Simulation summary

According to PBEsol on HSE06 geometries, Ge(N) in wurtzite GaN (P63mc) (charge 0, spin 1/2, about C1 symmetry, nucleus: Ga with 3 N at 1.95 Å and 1 Ge at 2.24 Å, 2.24 Å from the atom with the most spin) has a ⁶⁹Ga nuclear quadrupole coupling eQV_zz/h of -11.2 MHz and an integrated spin magnetization in the atom's Voronoi volume of 0.004 electrons.

According to r²SCAN on HSE06 geometries, Al on Zn's site next to interstitial O in InGaZnO4 (P2/m) (Ga and Zn ordered in rows, charge 0, spin 1/2, about C1 symmetry, nucleus: Ga with 5 O at 1.82 to 2.18 Å, 1.82 Å from the atom with the most spin) (remark: this charge is never the stable one) has a ⁶⁹Ga nuclear quadrupole coupling eQV_zz/h of -36.8 MHz and an integrated spin magnetization in the atom's Voronoi volume of -0.006 electrons.

At the PBEsol on HSE06 geometries level, the (Si(Ga) + O(i)) complex in β-Ga2O3 (charge 0, spin 1/2, on the Ga site with 4 O at a mean 1.84 Å, about C1 symmetry, nucleus: Ga with 6 O at 1.92 to 2.09 Å, 3.38 Å from the atom with the most spin) (remark: this charge is never the stable one) shows a ⁶⁹Ga nuclear quadrupole coupling eQV_zz/h of -12.4 MHz and an integrated spin magnetization in the atom's Voronoi volume of 0.000 electrons.